Calculated properties

H interstitial in 2:2:1 (In:Ga:Zn) amorphous In-Ga-Zn oxide, mean over 4 sites with 1 Ga around the site, Fermi level at the conduction band minimum, against ½H2 by HSE (remark: a learned potential made the glass; not checked against measurements) -> formation energy E_form at net charge -1, using only hydride-type structures at net charge -1 0.76 eV
an interstitial O2 molecule in amorphous In-Zn oxide (In:Zn = 5:1), at a site beside a void where it rests at charge 0 as a triplet O2 molecule, with O bonded to no metal, and O bonded to no metal, Fermi level at the conduction band minimum, against O2 gas by DD-PBE0 (remark: a learned potential made the glass; not checked against measurements, and a related check on crystals missed; without dispersion; one site in one model) -> energy of formation for charge state 0 1.28 eV, energy of formation for charge state -2 -0.20 eV
CH3CH2CH2CH2 on the (110) surface of tungsten by rev-vdW-DF2 (remark: this method missed its lab check) -> reaction energy of formation from gaseous CH4 and gaseous H2 1.40 eV
acac adsorbed on Co/Si-terminated CoSi(100), acac: acetylacetonate by RPBE//rev-vdW-DF2 (remark: the same calculation in rev-vdW-DF2 missed its lab check) -> formation energy (gas-phase references: CH4, H2O, H2) 5.94 eV
c-[CH2CH2CHCHCH] adsorbed on NbSi2(10-12) with Si termination by rev-vdW-DF2 (remark: this method missed its lab check) -> reaction energy of formation from gaseous CH4 and gaseous H2 4.06 eV
CH2OH adsorbed on N-terminated ε-TaN(10-11) by RPBE//rev-vdW-DF2 (remark: the same calculation in rev-vdW-DF2 missed its lab check) -> formation energy (gas-phase references: CH4, H2O, H2) 0.87 eV
AlH3I on the (110) surface of molybdenum by optB88-vdW//rev-vdW-DF2 (remark: the same calculation in rev-vdW-DF2 missed its lab check; some starts fell apart, so it may be short-lived) -> formation energy E_f with respect to solid aluminum and gaseous HI and H2 -3.78 eV
interstitial N2 molecule in amorphous In-Ga-Zn oxide (In:Ga:Zn = 1:4:1), at a void-edge site hosting molecular N2 at q = 0, neither N coordinated to a metal, EF = EC, N2 gas reference by HSE06 (relaxed in HSE06) (remark: a learned potential made the glass; not checked against measurements; without dispersion; one site in one model) -> energy of formation for charge state 0 2.00 eV